DFT results

Calculations on the reaction RuO(acac)* → Ru(acac)* + O* on Ru(10-15) (acac: acetylacetonate) with rev-vdW-DF2 (remark: this method missed its lab check) yield an ETS − EIS, with the adsorbed reactant as initial state of 0.66 eV.
Calculations on the elementary step CH3C(CH2)CH2* → TMM* + H* on Mo(111) (TMM = trimethylenemethane) (tmm: trimethylenemethane) with optB88-vdW//rev-vdW-DF2 (remark: the same calculation in rev-vdW-DF2 missed its lab check) yield an ETS − EIS, with the adsorbed reactant as initial state of 0.42 eV.
With RPBE//rev-vdW-DF2, we obtain for the decomposition of surface-bound CCHCHC(C)O to surface-bound CCHCHCC and oxygen adatom on Rh(211) an ETS − EIS, with the adsorbed reactant as initial state of 1.49 eV.
Calculations on the reaction Ti(cyclo[CCHCHCHCHCH])* → Ti* + cyclo[CCHCHCHCHCH]* on Si-terminated C54-TiSi2(111) with RPBE//rev-vdW-DF2 (remark: only an estimate, as no saddle converged; the top lies below the separated reactants or products) yield an ETS − EIS, with the adsorbed reactant as initial state of 0.49 eV.